First-principles data

formula  symmetry  case  method  remark  result
AgBSe2  -  Ge substituting for B in a sheet, 1 in 8  HISS  doubtful  ionization energy 5.81 eV
Sr$_{5}$N$_{2}$S$_{2}$  C2/m  -  DFT (PBEsol)  -  atomic volume 24.5 A^3/atom
Zr2Ge  -  (100) film, about 10 Å thick, with Hf for the outermost Zr  DFT-LDA  -  vacuum work function 3.99 eV
CsCl-type FeSi  -  Sb$_{Si}$ defect, sublattice concentration 1/16  r2SCAN meta-GGA  -  DOS near E$_{F}$ (about ±0.4 eV) 0.651 states/eV per atom
(311)-oriented face-centered cubic Ni surface  -  slab thickness = 11.5 Å  DFT (PBEsol)  -  magnetic moment 0.65 μ_B/atom
La$_{2}$BiS (lanthanum bismuth sulfide)  R$\bar{3}$m  Se$_{S}$ defect, 25% Se doping  r2SCAN meta-GGA  -  lattice constant a 4.464 angstrom; lattice constant c 21.81 angstrom; ⟨d⟩ from the doped site to its 6 NNs 3.092 angstrom; ΔV/V (per-atom volumes) 1.357 %
Rh3Pt  I4/mmm  (100) surface, 7.6 Å film  BEEF-vdW  doubtful: it includes the strain energy of another functional's geometry  E$_{surf}$ 2.22 J m-2
(11$\bar{2}$0)-oriented Mg$_{2}$Cd$_{3}$S$_{4}$Te surface  R3m  slab thickness = 8.3 Å  HSE06 hybrid DFT  -  computed lowest direct band-gap energy E$_{dir}$ 2.519 eV
Ca3La4  -  (101) film, about 11 Å thick ({771} on the underlying cubic axes), with Li for the outermost Ca  DFT (PBEsol)  -  mean nearest-neighbour distance 3.486 angstrom; thickness d from the bottommost to the topmost atom 9.929 angstrom; d$_{NN}$ between a substituted site and the rest of the film 3.455 angstrom
TaWReS$_{6}$ (tantalum tungsten rhenium sulfide)  Cm  free-standing 2D crystal, thickness of 2 layers  rVV10  doubtful  ionization energy 5.41 eV
Ta-Nb-Ru compound TaNb$_{3}$Ru$_{4}$  I4/mmm  -  r2SCAN meta-GGA  -  atomic volume 15.8 A^3/atom
CaP$_{3}$ (calcium phosphide)  -  (110) surface slab, approximately 11 Å thick, with As on the outermost P sites  vdW-DF2  -  DOS near E$_{F}$ (about ±0.2 eV) 0.432 states/eV per atom
Nb-Mo compound NbMo$_{7}$  P4/mmm  vanadium incorporated on the Mo sublattice (site 1 of 4), sublattice concentration 1/28  GAM  -  DOS near E$_{F}$ (about ±0.4 eV) 0.521 states/eV per atom
BaSrCrO4  P21/m  (010) surface, 5.8 Å film  HISS  doubtful: it includes the strain energy of another functional's geometry  E$_{surf}$ 0.50 J m-2
Ca$_{2}$VN$_{3}$ (calcium vanadium nitride)  Cmc2$_{1}$  Mo$_{V}$ defect, sublattice concentration 1/6  r2SCAN meta-GGA  -  computed width of the largest electronic gap close to E$_{F}$ 1.784 eV; computed HOMO-LUMO gap 0.343 eV
Li$_{2}$CaI$_{4}$ (lithium calcium iodide)  C2/m  (110) face, slab thickness = 17.3 Å  HSE12s  -  ionization energy 7.21 eV